Calculated properties

r²SCAN predicts that V₆FeIr (No. 38) has a saturation magnetisation μ_0M_s of 0.077 T and a degree of spin polarisation at the Fermi energy of 23 %.